Crystal	Case	Functional	Remark	Surface stress along the cell's 5.04 Å edge (positive if tensile) [N/m]	Surface stress perpendicular to the cell's 5.04 Å edge (positive if tensile) [N/m]	Magnitude of the shear surface stress along the cell's 5.04 Å edge [N/m]
unsupported 12-cation-layer (010) slab cleaved from ferroelectric o-HfO2 (Pca21)	c as the polar axis, unpassivated	r2SCAN+rVV10	not checked against measurements	-2.17	1.20	0.00